crystal & space group & functional & r2SCAN work of adhesion to Ru(0001) [J m-2] & interfacial energy with Ru(0001) (r2SCAN) [J m-2] & wetting ratio W$_{ad}$/2γ with Ru(0001) (r²SCAN) \\
\hline
TaNi$_{2}$Al$_{5}$ & I4/mmm, no. 139 & DFT (r2SCAN) & 4.33 & 0.03 & 0.77 \\